Simulation summary

Crystal & Space group & System & Theory & Remark & Result & experimental value \\
\hline
intermetallic Rh₂CdZn₃ & Cmmm, orthorhombic & - & SevenNet-l3i5 (machine-learned potential) & doubtful: it relaxed to a cell whose proportions differ from the given one's by over 8% & minimum optical phonon frequency ω_min at the Γ point (imaginary modes negative) 67.57 cm-1 & - \\
RaSrSTe & R3m & on the lattice of BaSrSTe & HSE06 & - & theoretical minimum direct energy gap 2.897 eV & - \\
molybdenum diarsenide (MoAs₂) & Pa-3, cubic & - & MS0 & - & net magnetic moment μ 0.72 μ_B/atom & - \\
anti-PbCl2-type rubidium telluride & - & - & LDA & - & formation enthalpy -1.12 eV atom⁻¹ & - \\
silver mercury tin sulfide (Ag₂HgSnS₄) & I-42m, tetragonal & - & BEEF-vdW & - & mean atomic volume 26.2 Å³ per atom & - \\
Sc3Bi2 & R-3m & - & r²SCAN & - & ρ_calc 6.762 g/cc; average nearest-neighbor distance 2.972 Å; unit-cell parameter a 6.593 Å; lattice constant c 21.64 Å; average Sc-site bond length (11 nearest neighbors) 3.226 Å & - \\
CaV2O6 & C2/m & +0.5% uniaxial strain along [001] & HSE06+BSE & - & binding energy E_b of the lowest-energy direct exciton 1.808 eV; energy of the lowest optically active exciton 2.708 eV; refractive index at λ = 589 nm from the Bethe–Salpeter equation 2.131 & - \\
tin monosulfide (SnS) & P3m1, trigonal & - & HSE06 & - & theoretical band gap 0.67 eV & SnS (herzenbergite, Pnma): band gap 1.1 eV (indirect) \\